Calculated properties

* Ba2GeBiAs (P21/m): r²SCAN+rVV10 Ba 5d PDOS at EF (states/eV/Ba atom) 0.068, Ge 4s PDOS at EF (states/eV/Ge atom) 0.039, Ge 4p PDOS at EF (states/eV/Ge atom) 0.12, Bi 6s PDOS at EF (states/eV/Bi atom) 0.011, Bi 6p PDOS at EF (states/eV/Bi atom) 0.20, As 4s PDOS at EF (states/eV/As atom) 0.001
* NiRh3Pt12 (P4/mmm): DFT (r2SCAN) Ni 3d PDOS at EF (states/eV/Ni atom) 1.54, Rh 4d PDOS at EF (states/eV/Rh atom) 1.68, Pt 5d PDOS at EF (states/eV/Pt atom) 1.09
* Fe₇Ge (I4/mmm): DFT (r2SCAN) Fe 3d PDOS at EF (states/eV/Fe atom) 0.44, Ge 4s PDOS at EF (states/eV/Ge atom) 0.042, Ge 4p PDOS at EF (states/eV/Ge atom) 0.24
* Mn3B (I-4): DFT (r2SCAN) Mn 3d PDOS at EF (states/eV/Mn atom) 0.55, B 2p PDOS at EF (states/eV/B atom) 0.095
* Ca2AuGa12 (P4/mmm): DFT (r2SCAN) Ca 3d PDOS at EF (states/eV/Ca atom) 0.14, Au 5d PDOS at EF (states/eV/Au atom) 0.051, Ga 4s PDOS at EF (states/eV/Ga atom) 0.043, Ga 4p PDOS at EF (states/eV/Ga atom) 0.14
* PdAu₆In₂ (C2/m): DFT (r2SCAN) Pd 4d PDOS at EF (states/eV/Pd atom) 0.21, Au 5d PDOS at EF (states/eV/Au atom) 0.083, In 5s PDOS at EF (states/eV/In atom) 0.12, In 5p PDOS at EF (states/eV/In atom) 0.36
* Ba₂Pd₂As (C2/m): r²SCAN+rVV10 Ba 5d PDOS at EF (states/eV/Ba atom) 0.41, Pd 4d PDOS at EF (states/eV/Pd atom) 0.21, As 4s PDOS at EF (states/eV/As atom) 0.030, As 4p PDOS at EF (states/eV/As atom) 0.38
* ZrTaSe₄ (C2/m): r²SCAN+rVV10 Zr 4d PDOS at EF (states/eV/Zr atom) 0.52, Ta 5d PDOS at EF (states/eV/Ta atom) 0.97, Se 4p PDOS at EF (states/eV/Se atom) 0.13
* Y₃Rh₄In (R3̄m): DFT (r2SCAN) Y 4d PDOS at EF (states/eV/Y atom) 0.31, Rh 4d PDOS at EF (states/eV/Rh atom) 0.33, In 5s PDOS at EF (states/eV/In atom) 0.030, In 5p PDOS at EF (states/eV/In atom) 0.31
* Y₄ZrPd₁₅ (P4/mmm): DFT (r2SCAN) Y 4d PDOS at EF (states/eV/Y atom) 0.33, Zr 4d PDOS at EF (states/eV/Zr atom) 0.46, Pd 4d PDOS at EF (states/eV/Pd atom) 0.090
* Sc4Bi3Sb (P2/c): r²SCAN+rVV10 Sc 3d PDOS at EF (states/eV/Sc atom) 0.22, Bi 6s PDOS at EF (states/eV/Bi atom) 0.001, Bi 6p PDOS at EF (states/eV/Bi atom) 0.083, Sb 5s PDOS at EF (states/eV/Sb atom) 0.001, Sb 5p PDOS at EF (states/eV/Sb atom) 0.068
* KPd₂Sb₂ (C2/m): r²SCAN+rVV10 Pd 4d PDOS at EF (states/eV/Pd atom) 0.24, Sb 5s PDOS at EF (states/eV/Sb atom) 0.038, Sb 5p PDOS at EF (states/eV/Sb atom) 0.50